Calculated properties

Zn₄PtNi₃ (space group No. 47) was studied in DFT (r2SCAN), where its minimum nickel–zinc bond distance d_min equals 2.47 Å and its minimum platinum–zinc bond distance d_min equals 2.55 Å.
Ru₄BaSb₁₂ (space group No. 204) was studied in DFT (r2SCAN), where its number of electrons in occupied 5p states per Ba atom equals 6.0, its occupied Ba 5p band center relative to the Fermi level equals -13.50 eV, its number of electrons in occupied 4d states per Ru atom equals 7.7, its occupied Ru 4d band center relative to the Fermi level equals -1.70 eV, its number of electrons in occupied 5s states per Sb atom equals 1.7 and its occupied Sb 5s band center relative to the Fermi level equals -8.98 eV.
Within r²SCAN+rVV10, MgPbRb₂Cl₆ (space group No. 225) is found to have a mean Bader effective charge Q_B of Rb of 0.90 e, a mean Bader effective charge Q_B of Pb of 1.34 e, a mean Bader effective charge Q_B of Mg of 1.74 e and a mean Bader effective charge Q_B of Cl of -0.81 e.
Within DFT (r2SCAN), Mg₃CaBa₂F₁₂ (space group No. 166) is found to have a V/N of 13.8 Å^3/atom.
Rb₄SiTe₄ (space group No. 137) was studied in r²SCAN+rVV10, where its electric field gradient (EFG) V_zz at tellurium nuclei equals 53.3 ×10²¹ V/m² and its (V_xx − V_yy)/V_zz at the Te site equals 0.20.
ilmenite AgSbO3 (space group R-3) was studied in DFT (r2SCAN), where its mean Bader effective charge Q_B of Ag equals 0.72 e, its mean Bader effective charge Q_B of Sb equals 3.01 e and its mean Bader effective charge Q_B of O equals -1.24 e.
Within DFT (r2SCAN), AlZnPdBa (space group No. 160) is found to have an electric field gradient (EFG) V_zz at aluminum nuclei of 3.58 ×10²¹ V/m², a (V_xx − V_yy)/V_zz at the Al site of 0.00, a magnitude of the Al quadrupole coupling constant of 12.7 MHz and a highest-frequency Al NQR line of 3.81 MHz.
InY₆Si₂Se₃ (space group No. 12) was studied in r²SCAN+rVV10, where its Drude plasma energy ħΩ_p equals 2.12 eV, its rms band velocity at the Fermi level equals 3.52 ×10⁵ m/s, its ρ_0 × λ equals 42.4 ×10⁻¹⁶ Ω m², its min. plasma freq. equals 1.60 eV, its maximum plasma frequency equals 2.36 eV and its product of bulk resistivity and mean free path (ρ_0λ) along the optimal axis equals 34.3 ×10⁻¹⁶ Ω m².
Within DFT (r2SCAN), In₄Pd₅Hf (space group No. 123) is found to have a volume-normalized absorption cross section of a small nanosphere in water (400–700 nm) of 24 μm²/μm³ and a volume-normalized absorption cross section of a small nanosphere in water (700–1350 nm) of 5.4 μm²/μm³.
Within DFT (r2SCAN), Rh₅LaSrAs₂ (space group No. 123) is found to have a minimum rhodium–arsenic bond distance d_min of 2.37 Å, a minimum lanthanum–rhodium bond distance d_min of 2.99 Å, a nearest-neighbour Rh–Rh distance of 2.99 Å and a minimum strontium–rhodium bond distance d_min of 3.29 Å.
Within DFT (r2SCAN), AuK₂OH (space group No. 11) is found to have a m_h* (∥ b) of 0.41 m_0 and an effective hole mass parallel to a of 24 m_0.
Within r²SCAN+rVV10, Bi₂LaRb₃S₆ (space group No. 12) is found to have a K/G of 1.80, a longitudinal elastic wave velocity (v_l) of 3.98 km/s, a shear wave velocity of 2.25 km/s, a Debye sound velocity v_D of 2.50 km/s, a T_D of 242 K and a minimum lattice thermal conductivity κ_min of 0.50 W/m·K.
Within r²SCAN+rVV10, Ti₂Se₂S (space group No. 166) is found to have an ε″ (interband, 3 eV) of 15 and an ε″ (interband, 5 eV) of 6.1.
Cu3Au8Ga2 (space group P2/m) was studied in DFT (r2SCAN), where its reflectance (λ = 450 nm) equals 58 %, its reflectance (λ = 550 nm) equals 73 %, its reflectance (λ = 633 nm) equals 83 % and its reflectance (λ = 650 nm) equals 84 %.
C₄H₆O₃S₂ (space group No. 14) was studied in r²SCAN+rVV10, where its formation energy relative to the convex hull equals 212 meV/atom, its cohesive energy (E_coh) equals 4.40 eV atom⁻¹ and its volumetric mass density equals 1.68 g/cc.
Within DFT (r2SCAN), GaCoMn₂N (space group No. 12) is found to have a C46 of 11.8 GPa.